[PET-MAD-S 1.6 (machine-learned potential)] Mg3ZnSeSTe2 (Pm), 2 + 2 superlattice: volume = 27.7 Å³/atom
[DFT-PBEsol] La2Rh4Si4ON (P4/mmm), 1 + 1 superlattice: volume = 15.7 Å³/atom